Calculated properties

compound	symmetry	theory	formation energy [eV per atom]
AuPd8Sc2	#12	r²SCAN	-0.58
FO5V3	#7	r2SCAN+U	-2.61
LaRhSi2	#63	r²SCAN	-0.99
F12Hg4Rb3	#204	r²SCAN	-2.00
RhW	#123	r²SCAN	-0.16
Sb5Sr3	#2	r2SCAN+rVV10	-0.84
SSb2Y3	#71	r2SCAN+rVV10	-1.67
Cd2RhO4	Pbam	r²SCAN	-1.09
Tl2AuSnI6	R3	r2SCAN+rVV10	-0.42
AuOSc2Y	#123	r²SCAN	-1.67
Cu3F2S2	#14	r²SCAN	-0.83
NbON	P1	r²SCAN	-1.96
Ir2RhSr2	#71	r²SCAN	-0.33
C18H14N4O3	#2	r2SCAN+rVV10	-0.04
IrMn3	#194	r²SCAN	-0.34
K5USe5	C2/m	r2SCAN+rVV10	-1.40
O5Rb4Ru	#5	r²SCAN	-1.44
AlMoV4	#123	r²SCAN	-0.17
Ni3Ga	I4/mmm	r²SCAN	-0.25
Ga3Pt4Sc2	#12	r²SCAN	-0.98
Mn3Sb2O4I4	Cmce	r2SCAN+U+rVV10	-1.30
Co5Ga4Y2	#69	r²SCAN	-0.28
Cl6NaNiRh	#163	r2SCAN+U	-1.18
Br2Fr5H3	#12	r2SCAN+rVV10	-0.90